Calculated properties

fluorite-type PtGa2 (Fm-3m), -0.8% isotropic strain within the (001) plane / vdW-DF-cx (remark: without LO-TO splitting) / highest optical phonon frequency at Γ: 167 cm⁻¹
RhMg (Pm-3m), keeping the RhAl lattice / MACE-MPA-0 (machine-learned potential) / G_H: 78.80 GPa / Hill-averaged Young's modulus: 207.8 GPa / single-crystal elastic constant C11: 268.1 GPa / single-crystal elastic constant C12: 151.6 GPa / single-crystal elastic constant C44: 96.52 GPa / ν_VRH: 0.318
BaPbSn2O6 (P4/mmm), [001] axis strained by +1%, remaining dimensions unchanged / PBE / strain energy: 0.994 meV atom⁻¹ / uniaxial stress (tension positive): 2.450 GPa
TiWAl (P-6m2), at a pressure of 2.5 GPa / EAM (force field) / mean atomic volume: 17.5 Å³ per atom
GeBi4Te7 (P-3m1), uniaxially strained by -0.5% along [0001] / HSE06 / calculated band gap E_g: 0.70 eV [observed: unstrained GeBi4Te7 (P-3m1): band gap 0.21 eV (electrical resistivity)]
ZrTi3O8 (C222), +0.5% uniaxial strain along [010] / r2SCAN+rVV10 (remark: doubtful) / m_h* (harmonic average over directions): 2.420 mₑ
PbCdSe2 (R-3m) / PET-OMAD-S (machine-learned potential) (remark: without LO-TO splitting) / highest optical phonon frequency at Γ: 157 cm⁻¹
wurtzite SiGe, uniaxially strained by -3% along [11-20] / HSE06 / calculated minimum direct band gap: 1.012 eV
BaTaO3 (Pm-3m), -3% biaxial strain in the (001) plane, other dimensions held / PET-OMat-S (machine-learned potential) / strain energy: 37.64 meV atom⁻¹ / average in-plane stress (σ_xx + σ_yy)/2 (tensile > 0): -15.66 GPa
NbP (I41md), -1% uniaxial strain along [110] / PBEsol / lowest q = 0 optical phonon frequency ν_opt (minus sign if imaginary): 187.8 cm⁻¹
wurtzite boron nitride, +1% isotropic strain within the (10-10) plane / HSE06+D3(BJ) / calculated band gap E_g: 6.50 eV [observed: unstrained BN (phase not stated): band gap 6.0 eV]
SiGeO4 (P2_1/c), +2.25% isotropic strain within the (001) plane / r2SCAN / longest center-to-vertex distance in the O coordination polyhedron: 1.933 angstrom / strain along the (001) plane normal: -1.158 %
SnSi7 (I-42m) / GFN1-xTB (tight binding) / bulk elastic modulus: 86 GPa
Ge3C (P3m1) / LDA / D(E) averaged from about 0.2 eV below to about 0.2 eV above E_F: 0.200 states/eV per atom / mean carrier speed at the Fermi energy: 4.494 10⁵ m/s
ZrVCN (P4/mmm) / PBEsol (remark: doubtful) / mean atomic volume: 10.7 Å³ per atom
Ta5P6 (P6_3/mcm) / PET-OMAD-S (machine-learned potential) / mean atomic volume: 16.1 Å³ per atom
Na2Zn3Te4 (P-43m) / LDA / mean atomic volume: 28.4 Å³ per atom
K2CaC2O6 (R-3m), (0001) in-plane biaxial strain of +3%, no out-of-plane cell relaxation / r2SCAN / average nearest-neighbor distance: 1.684 angstrom / smallest first-neighbour distance of potassium: 2.894 angstrom / longest center-to-vertex distance in the K coordination polyhedron: 3.124 angstrom
Hf3TiSe8, two-dimensional structure, +1% in-plane uniaxial strain perpendicular to the shortest lattice vector / PBE / E_vac − E_CBM: 5.23 eV
ScBiSb2Te6, two-dimensional structure, under an in-plane biaxial strain of +1.5% / PBEsol (remark: doubtful) / valence band maximum below the vacuum level: 4.95 eV
C15 HfCo2 (Fd-3m), [001] axis strained by +3%, remaining dimensions unchanged / PBE / D(E) averaged from about 0.2 eV below to about 0.2 eV above E_F: 1.290 states/eV per atom / spin polarization ratio near the Fermi energy: -49.28 % / highest spin magnetic moment among all atomic sites: 0.857 Bohr magnetons / strain energy: 9.159 meV atom⁻¹ / uniaxial stress (tension positive): 7.357 GPa
CdZnO2 (P3m1), +4.5% biaxial strain in the (0001) plane / PBEsol+D3 / calculated band gap E_g: 0.00 eV
TaWMo2C4 (P-6m2), uniaxially strained by -3% along [1-100] / AM05 / calculated band gap E_g: 0.00 eV
Zr2HfCN2 (I4/mmm) / PBE / density of states at the Fermi energy: 0.267 states/eV per atom
KLaSn2O6 (P4/mmm), +1.5% isotropic strain within the (001) plane / MACE-MPA-0 (machine-learned potential) / strain energy: 5.294 meV atom⁻¹ / average in-plane stress (σ_xx + σ_yy)/2 (tensile > 0): 3.991 GPa
Ga2Sb2Se3Te3 (Cm) / PBE+D3(BJ) / formation enthalpy: -0.20 eV atom⁻¹
HfZrPtAl (F-43m) / PBEsol / mean atomic volume: 17.6 Å³ per atom
bismuth orthoniobate (Cmmm) / SevenNet-l3i5 (machine-learned potential) / lowest q = 0 optical phonon frequency ν_opt (minus sign if imaginary): -153.4 cm⁻¹
ScGa3O6 (R3) / PBEsol / m_h* (harmonic average over directions): 1.880 mₑ
Sn2Ge2SSe3 (Pm) / PBE / m_h* (harmonic average over directions): 0.444 mₑ
potassium germanium triiodide (R3m) / r2SCAN / formation enthalpy: -0.97 eV atom⁻¹
PbAlS2F (P4/mmm) / HSE06@PBE / calculated band gap E_g: 0.96 eV